First-principles data

When a (100) slab of Tl5BiSe4 (C2/m, #12) (8.4 Å slab) is calculated with HSE06 hybrid DFT, the calculated VBM–CBM gap is 1.1 eV.
When a (110) slab of HfZr2Zn3 (P4/mmm, #123) (7.0 Å slab) is calculated with AM05, the calculated VBM–CBM gap is 0.0 eV.
When a (11-20) slab of CdZn3Se2Te2 (R3m, #160) (6.3 Å slab) is calculated with HSE06 hybrid DFT, the calculated VBM–CBM gap is 2.5 eV.
When a (100) slab of Ga3Al2As5 (I-4m2, #119) (8.0 Å slab) is calculated with r2SCAN meta-GGA, the calculated VBM–CBM gap is 1.4 eV. Measurements on Al0.40Ga0.60As (alloy, F-43m) find a band gap of 1.92 eV (film, 296 K, band-edge photoluminescence peak energy, composition by AES).
When a (11-20) slab of TaNb2VC2 (P3m1, #156) (9.2 Å slab) is calculated with r2SCAN meta-GGA, the calculated VBM–CBM gap is 0.0 eV.
We ran LMBJ on Be3HgS4 (P-43m) and found that its calculated VBM–CBM gap is 3.2 eV.
We ran HSE06 hybrid DFT on a nanosheet of TlCdF2Br (P4mm, #99) (1-layer) and found that its calculated VBM–CBM gap is 1.6 eV.
When CuGa3AsPTe2 (I212121, #24) is calculated with HSE06 hybrid DFT, the calculated VBM–CBM gap is 1.1 eV.